CuAu-ordered GaAlAs2 [P-4m2], Nb on Al's site, an ordered alloy / r²SCAN with HSE06 band edges / lowest stable charge state 0.00 e
zinc-blende SiC, manganese substitutional on silicon, 3C polytype, charge -2, spin 5/2, about Td symmetry, nucleus: C with 4 Si at 1.88 to 1.89 Å, 5.66 Å from the atom with the most spin, mean of 4 alike / r²SCAN on HSE06 geometries (remark: in a test radical the isotropic part was over 25% off the all-electron value) / A_iso(¹³C) 0.96 MHz / axial component b of the carbon-13 hyperfine tensor (A∥ = a + 2b) 0.08 MHz
the reaction RhCl(CO)2* → Rh(CO)2* + Cl* on Rh(211) precovered with 7.5 NH per nm², 1.07 nm² cell / RPBE//rev-vdW-DF2 (remark: the layer rearranges into a higher form than its reference, and a lower one may exist; an adsorbed state may be short-lived) / activation energy from the adsorbed reactant 0.01 eV
hydroxylated anatase TiO2(001), with 4.7 terminal OH per nm², C atom (in C7H18NSi, which has no bond to the surface; bonded to 2 H, N and C; one of 2 alike) of reacted trimethyl(pyrrolidino)silane (turned into C7H18NSi (with H from the slab, with no bond to the surface)), coverage 0.78 per nm² / r²SCAN ΔSCF on r²SCAN+rVV10 geometries (remark: its lab check passed, but had no case like this; the real surface's full reconstruction is left out; other products may be lower) / C 1s core-level binding energy (CLBE, from the surface's pre-adsorption vacuum level, aligned to one measured peak) 291.98 eV
amorphous ternary oxide containing gallium and zinc in a mole ratio of 1 to 1, 11 non-hydroxyl O atoms (those within 4 Å of the defect) at interstitial H (charge +1; as a hydroxyl; nearest metals Zn at 2.2 Å, Zn at 2.5 Å, Ga at 2.7 Å, Zn at 2.7 Å and Ga at 2.8 Å) / DFT (r2SCAN) (remark: not checked against measurements; a learned potential made the glass; includes a lasting rearrangement of the glass; without the cell's charged background, about 0.2 eV higher per unit of positive charge) / average initial-state O 1s BE shift vs. the same atoms in the defect-free cell 0.08 eV
one Kr atom on free-standing graphene with a ten-atom hole (two fused rings) whose 8 rim atoms each carry one H, at the penetration transition state / r²SCAN+rVV10 / hole widening, mean in-plane move of the nearest C atoms away from the penetrating species 0.08 Å
zircon (ZrSiO4), complex of a nitrogen substitutional on oxygen and an oxygen vacancy defect, charge +2, spin 1/2, about Cs symmetry, nucleus: Si with 3 O at 1.63 Å and 1 N at 1.77 Å, 1.77 Å from the atom with the most spin / hybrid DFT (HSE06) (remark: the isotropic part lacks core polarization) / ²⁹Si A-tensor principal component of least magnitude 30.1 MHz / ²⁹Si hyperfine parameter A_2 (principal values ordered by magnitude) 31.1 MHz / largest-magnitude principal value of the ²⁹Si hyperfine tensor 33.4 MHz
reaction Mo(CH3NCH2)(N(CH3)2)* → Mo(N(CH3)2)* + CH3NCH2* on Si-terminated Mo5Si3(110) / r²SCAN+rVV10//rev-vdW-DF2 (remark: this method puts whole depositions too far uphill) / reaction energy with each species adsorbed separately -0.32 eV